Simulation summary

Compound & System & Theory & Remark & Result \\
\hline
polar orthorhombic (Pca21) HfO$_{2}$ with Al on 3.12% of the cation sites and F on 1.56% of the anion sites & fully relaxed, single Hf$_{31}$AlO$_{63}$F SQS & HSE06 hybrid DFT & - & mean static dielectric constant at fixed strain 20.9; clamped static relative permittivity along a (long axis) 18.1; static dielectric tensor component ε$_{22}$ at constant strain 22.6; ε$_{33}$^S (static, polar axis c) 22.0 \\
polar orthorhombic (Pca21) ZrO2 with Sr on 3.12% of the cation sites and compensating vacancies on 1.56% of the O sites & (001) film at -3% biaxial strain, one quasi-random Zr31SrO63 cell & DFT (PBEsol) & not checked against measurements & mean static dielectric constant at fixed strain 24.3; static relative permittivity ε$_{r}$ along the film normal at constant strain 27.9; ε$_{∞}$ (mean) 5.47; clamped static relative permittivity along a (long axis) 20.6; static dielectric tensor component ε$_{22}$ at constant strain 24.5; ε$_{33}$^S (static, polar axis c) 27.9 \\
Ce-doped monoclinic HfO$_{2}$ (P21/c) with 6.25% of cation sites substituted & coherent with the (001) plane of the polar phase at +3% biaxial strain, in its own most stable orientation, one SQS supercell (Hf$_{30}$Ce$_{2}$O$_{64}$) & DFT (PBEsol) & not checked against measurements & mean static dielectric constant at fixed strain 19.6; static relative permittivity perpendicular to the film, strain fixed, long and twofold axes in-plane 21.7; ε$_{∞}$ (mean) 5.09; smallest principal value of ε$_{r}$^S (static) 16.8; ε$_{2}$^S (static, ε$_{1}$^S ≤ ε$_{2}$^S ≤ ε$_{3}$^S, principal values) 20.2; highest principal component of the static clamped-strain permittivity 21.8 \\
Hf$_{0.5}$Zr$_{0.5}$O$_{2}$ in the polar orthorhombic phase (space group Pca2_1, No. 29) with uncompensated V_O on 1.56% of O sites & (111)-oriented film at -2% biaxial strain, single Hf$_{16}$Zr$_{16}$O$_{63}$ special quasirandom structure & r2SCAN+rVV10 & not checked against measurements & mean static dielectric constant at fixed strain 21.9; static relative permittivity ε$_{r}$ along the film normal at constant strain 23.3; ε$_{∞}$ (mean) 5.10; clamped static relative permittivity along a (long axis) 19.1; static dielectric tensor component ε$_{22}$ at constant strain 23.1; ε$_{33}$^S (static, polar axis c) 23.3 \\
tetragonal (P42/nmc) HfO2 with C on 6.25% of the cation sites & stress-free, one quasi-random Hf30C2O64 cell & r2SCAN meta-GGA & the same calculation in r2SCAN+rVV10 missed its lab check; the tetragonal cell is distorted, and is tetragonal only on average; the cell is held, and may deform if free & mean static dielectric constant at fixed strain 30.3; smallest principal value of ε$_{r}$^S (static) 22.2; ε$_{2}$^S (static, ε$_{1}$^S ≤ ε$_{2}$^S ≤ ε$_{3}$^S, principal values) 33.8; highest principal component of the static clamped-strain permittivity 34.8 \\
tetragonal (P42/nmc) Hf0.5Zr0.5O2 with Sr on 3.12% of the cation sites and compensating vacancies on 1.56% of the O sites & clamped to the polar phase's (111) plane at +1% biaxial strain, in its own lowest orientation, one quasi-random Zr16Hf15SrO63 cell & r2SCAN meta-GGA & the same calculation in r2SCAN+rVV10 missed its lab check; the tetragonal cell is distorted, and is tetragonal only on average & mean static dielectric constant at fixed strain 42.9; clamped out-of-plane static dielectric constant, with the fourfold axis tilted about 55° from the normal 41.6; smallest principal value of ε$_{r}$^S (static) 20.9; ε$_{2}$^S (static, ε$_{1}$^S ≤ ε$_{2}$^S ≤ ε$_{3}$^S, principal values) 52.8; highest principal component of the static clamped-strain permittivity 55.2 \\
ZrO$_{2}$ in the monoclinic P21/c phase & -2% biaxial strain relative to the polar phase's (011) plane, lowest-energy orientation for this phase & DFT-LDA & not checked against measurements & mean static dielectric constant at fixed strain 21.1; static permittivity normal to the film (at fixed strain, with its long axis at about 45° to the film's normal, its twofold axis in the film's plane and the normal within its acute angle) 19.5; ε$_{∞}$ (mean) 5.27; smallest principal value of ε$_{r}$^S (static) 16.8; ε$_{2}$^S (static, ε$_{1}$^S ≤ ε$_{2}$^S ≤ ε$_{3}$^S, principal values) 21.5; highest principal component of the static clamped-strain permittivity 25.0 \\
tetragonal (P42/nmc) phase of ZrO$_{2}$ doped with Sr on 6.25% of cation sites, with 3.12% of the O sites vacant for charge compensation & coherent with the (111) plane of the polar phase at -2% biaxial strain, in its own most stable orientation, one SQS supercell (Zr$_{30}$Sr$_{2}$O$_{62}$) & DFT-LDA & the same calculation in r2SCAN+rVV10 missed its lab check; linear only in small fields; functionals disagree widely & mean static dielectric constant at fixed strain 37.0; clamped out-of-plane static dielectric constant, with the fourfold axis tilted about 55° from the normal 34.7; smallest principal value of ε$_{r}$^S (static) 23.2; ε$_{2}$^S (static, ε$_{1}$^S ≤ ε$_{2}$^S ≤ ε$_{3}$^S, principal values) 32.4; highest principal component of the static clamped-strain permittivity 55.3 \\
monoclinic P21/c Hf$_{0.5}$Zr$_{0.5}$O$_{2}$ with 12.5% cation-site Gd doping and 3.12% of O sites vacant for charge compensation & fully relaxed, single Hf$_{14}$Zr$_{14}$Gd$_{4}$O$_{62}$ SQS & r2SCAN+rVV10 & - & mean static dielectric constant at fixed strain 18.4; smallest principal value of ε$_{r}$^S (static) 15.7; ε$_{2}$^S (static, ε$_{1}$^S ≤ ε$_{2}$^S ≤ ε$_{3}$^S, principal values) 18.9; highest principal component of the static clamped-strain permittivity 20.4 \\
TiO$_{2}$ with a rutile-type crystal structure & epitaxial (111) film retaining 50% of the pseudomorphic strain on WO$_{2}$, space group C2/c, indexed on the ideal rutile cell with a ≤ b, monodomain, fixed strain, T = 0 K & DFT (PBEsol) & the same calculation in r2SCAN+rVV10 missed its lab check; undoped rutile TiO2 comes out much too soft & mean static dielectric constant ε$_{0}$ 184; out-of-plane static κ 208; static k-value in the a direction 121; zero-frequency dielectric constant for E ∥ b 121; static permittivity ε$_{c}$ 312 \\
monoclinic P21/c ZrO$_{2}$ with 6.25% cation-site Er doping and 1.56% of O sites vacant for charge compensation & fully relaxed, single Zr$_{30}$Er$_{2}$O$_{63}$ SQS & HSE06 hybrid DFT & - & mean static dielectric constant at fixed strain 18.9; smallest principal value of ε$_{r}$^S (static) 16.4; ε$_{2}$^S (static, ε$_{1}$^S ≤ ε$_{2}$^S ≤ ε$_{3}$^S, principal values) 19.4; highest principal component of the static clamped-strain permittivity 21.0 \\
monoclinic P21/c HfO$_{2}$ with 3.12% cation-site Ba doping and 1.56% of O sites vacant for charge compensation & coherent with the (001) plane of the polar phase at -3% biaxial strain, in its own most stable orientation, one SQS supercell (Hf$_{31}$BaO$_{63}$) & r2SCAN meta-GGA & not checked against measurements & mean static dielectric constant at fixed strain 16.9; static ε^S$_{33}$ in the film frame, long axis along the normal and twofold axis in the plane 15.2; ε$_{∞}$ (mean) 4.59; smallest principal value of ε$_{r}$^S (static) 14.5; ε$_{2}$^S (static, ε$_{1}$^S ≤ ε$_{2}$^S ≤ ε$_{3}$^S, principal values) 17.9; highest principal component of the static clamped-strain permittivity 18.4 \\
polar orthorhombic (Pca21) HfO2 & (101) film at +1% biaxial strain & DFT (PBEsol) & not checked against measurements & mean static dielectric constant at fixed strain 23.2; static relative permittivity ε$_{r}$ along the film normal at constant strain 21.1; ε$_{∞}$ (mean) 5.13; clamped static relative permittivity along a (long axis) 20.4; static dielectric tensor component ε$_{22}$ at constant strain 26.4; ε$_{33}$^S (static, polar axis c) 22.9 \\
m-phase ZrO$_{2}$ (P21/c) containing aluminum at 12.5% and tungsten at 6.25% of all cations & fully relaxed, single Zr$_{26}$Al$_{4}$W$_{2}$O$_{64}$ SQS & DFT (PBEsol) & - & mean static dielectric constant at fixed strain 21.5; smallest principal value of ε$_{r}$^S (static) 16.9; ε$_{2}$^S (static, ε$_{1}$^S ≤ ε$_{2}$^S ≤ ε$_{3}$^S, principal values) 21.5; highest principal component of the static clamped-strain permittivity 26.2 \\
monoclinic (P21/c) Hf0.5Zr0.5O2 with Gd on 12.5% of the cation sites and compensating vacancies on 3.12% of the O sites & clamped to the polar phase's (111) plane at +2% biaxial strain, in its own lowest orientation, one quasi-random Hf14Zr14Gd4O62 cell & DFT (PBEsol) & not checked against measurements & mean static dielectric constant at fixed strain 20.3; static κ normal to the film at fixed strain, with the long axis about 55° and the 2-fold axis about 55° off the film normal and the normal in the obtuse angle 20.6; ε$_{∞}$ (mean) 5.13; smallest principal value of ε$_{r}$^S (static) 17.5; ε$_{2}$^S (static, ε$_{1}$^S ≤ ε$_{2}$^S ≤ ε$_{3}$^S, principal values) 21.0; highest principal component of the static clamped-strain permittivity 22.4 \\
TiO$_{2}$ with a rutile-type crystal structure & (110) film strained 25% of the way to the lattice of SnO2, space group Imma, the ideal rutile cell's axes a ≤ b, single domain at 0 K and fixed strain & r2SCAN+rVV10 with PBEsol's Born charges and ε∞ & this method missed its lab check; functionals disagree on whether it's polar; its symmetry isn't settled; undoped rutile TiO2 comes out much too soft & mean static dielectric constant ε$_{0}$ 1800; out-of-plane static κ 203; static k-value in the a direction 189; zero-frequency dielectric constant for E ∥ b 189; static permittivity ε$_{c}$ 5040 \\
monoclinic (P21/c) ZrO2 with Y on 12.5% of the cation sites and W on 6.25% of the cation sites & stress-free, one quasi-random Zr26Y4W2O64 cell & DFT-LDA & - & mean static dielectric constant at fixed strain 20.3; smallest principal value of ε$_{r}$^S (static) 16.3; ε$_{2}$^S (static, ε$_{1}$^S ≤ ε$_{2}$^S ≤ ε$_{3}$^S, principal values) 21.3; highest principal component of the static clamped-strain permittivity 23.3 \\
RP-type layered perovskite Sr$_{4}$Ti$_{3}$O$_{10}$ & (001) film clamped to the lattice of SrMoO3, space group Aea2, the ideal Ruddlesden-Popper cell's axes a ≤ b, single domain at 0 K and fixed strain & r2SCAN+rVV10 with PBEsol's Born charges and ε∞ & this method missed its lab check; the cell is polar, so this may be a frozen ferroelectric's response; its symmetry isn't settled & mean static dielectric constant ε$_{0}$ 88.5; out-of-plane static κ 30.3; static k-value in the a direction 118; zero-frequency dielectric constant for E ∥ b 118; static permittivity ε$_{c}$ 30.3 \\
polar orthorhombic (Pca2_1) HfO$_{2}$, V on 12.5% of cation sites, compensating cation vacancies on 3.12% of cation sites & fully relaxed, single Hf$_{27}$V$_{4}$O$_{64}$ SQS & HSE06 hybrid DFT & - & mean static dielectric constant at fixed strain 26.4; clamped static relative permittivity along a (long axis) 20.6; static dielectric tensor component ε$_{22}$ at constant strain 27.6; ε$_{33}$^S (static, polar axis c) 31.1 \\
tetragonal (P42/nmc) phase of HfO$_{2}$ doped with Gd on 6.25% of cation sites, with 1.56% of the O sites vacant for charge compensation & coherent with the (001) plane of the polar phase at 0% biaxial strain, in its own most stable orientation, one SQS supercell (Hf$_{30}$Gd$_{2}$O$_{63}$) & r2SCAN+rVV10 & this method missed its lab check; the tetragonal cell is distorted, and is tetragonal only on average & mean static dielectric constant at fixed strain 27.9; out-of-plane static permittivity at fixed strain, fourfold axis in plane 30.3; smallest principal value of ε$_{r}$^S (static) 19.9; ε$_{2}$^S (static, ε$_{1}$^S ≤ ε$_{2}$^S ≤ ε$_{3}$^S, principal values) 27.8; highest principal component of the static clamped-strain permittivity 36.1 \\
monoclinic P21/c HfO$_{2}$ with 18.8% cation-site Yb doping and 4.69% of O sites vacant for charge compensation & fully relaxed, single Hf$_{26}$Yb$_{6}$O$_{61}$ SQS & DFT-LDA & - & mean static dielectric constant at fixed strain 16.5; smallest principal value of ε$_{r}$^S (static) 14.6; ε$_{2}$^S (static, ε$_{1}$^S ≤ ε$_{2}$^S ≤ ε$_{3}$^S, principal values) 16.8; highest principal component of the static clamped-strain permittivity 17.9 \\
monoclinic P21/c HfO$_{2}$ with 6.25% cation-site La doping and 1.56% of O sites vacant for charge compensation & coherent with the (111) plane of the polar phase at +2% biaxial strain, in its own most stable orientation, one SQS supercell (Hf$_{30}$La$_{2}$O$_{63}$) & DFT (PBEsol) & not checked against measurements & mean static dielectric constant at fixed strain 20.0; static κ normal to the film at fixed strain, with the long axis about 55° and the 2-fold axis about 55° off the film normal and the normal in the obtuse angle 20.6; ε$_{∞}$ (mean) 5.09; smallest principal value of ε$_{r}$^S (static) 16.9; ε$_{2}$^S (static, ε$_{1}$^S ≤ ε$_{2}$^S ≤ ε$_{3}$^S, principal values) 20.9; highest principal component of the static clamped-strain permittivity 22.2 \\
polar orthorhombic (space group No. 29) HfO$_{2}$ co-substituted with Al (12.5% of cation sites) and Si (6.25% of cation sites) plus compensating O-site vacancies (3.12% of O sites) & fully relaxed, single Hf$_{26}$Al$_{4}$Si$_{2}$O$_{62}$ SQS & DFT-LDA & - & mean static dielectric constant at fixed strain 24.4; clamped static relative permittivity along a (long axis) 18.0; static dielectric tensor component ε$_{22}$ at constant strain 25.0; ε$_{33}$^S (static, polar axis c) 30.3 \\
monoclinic P21/c HfO$_{2}$ with 6.25% cation-site Sc doping and 1.56% of O sites vacant for charge compensation & coherent with the (111) plane of the polar phase at +2% biaxial strain, in its own most stable orientation, one SQS supercell (Hf$_{30}$Sc$_{2}$O$_{63}$) & DFT (PBEsol) & not checked against measurements & mean static dielectric constant at fixed strain 19.0; static κ normal to the film at fixed strain, with the long axis about 55° and the 2-fold axis about 55° off the film normal and the normal in the obtuse angle 19.6; ε$_{∞}$ (mean) 5.07; smallest principal value of ε$_{r}$^S (static) 16.0; ε$_{2}$^S (static, ε$_{1}$^S ≤ ε$_{2}$^S ≤ ε$_{3}$^S, principal values) 20.1; highest principal component of the static clamped-strain permittivity 21.0 \\